DFT results

## ZnSe0.9375Te0.0625/ZnS0.1875Se0.8125 on ZnSe0.9375Te0.0625(110)
HSE06 + SOC results
electron barrier from the first layer into the second: -0.062 eV
hole barrier from the first layer into the second: 0.193 eV
calculated first layer's gap: 2.178 eV
calculated second layer's gap: 2.309 eV

## GaP0.9375As0.0625/Ga0.875In0.125P heterostructure, strained to GaAs0.125P0.875 (110)
HSE06 + SOC results
electron barrier from the first layer into the second: -0.043 eV
hole barrier from the first layer into the second: -0.009 eV
calculated first layer's gap: 2.176 eV
calculated second layer's gap: 2.124 eV

## β-Al0.75In0.5Ga0.75O3/β-Al1.25In0.5Ga0.25O3 on β-Al1.25In0.5Ga0.25O3(−201)
a dielectric-dependent hybrid + SOC results
electron barrier from the first layer into the second: 0.405 eV
calculated first layer's gap: 4.985 eV
calculated second layer's gap: 5.589 eV

## In0.125Al0.875As0.5625Sb0.4375/Al0.8125Ga0.1875As0.375Sb0.625 on InP(001)
HSE06 + SOC results
electron barrier from the first layer into the second: 0.056 eV
hole barrier from the first layer into the second: -0.199 eV
calculated first layer's gap: 1.556 eV
calculated second layer's gap: 1.413 eV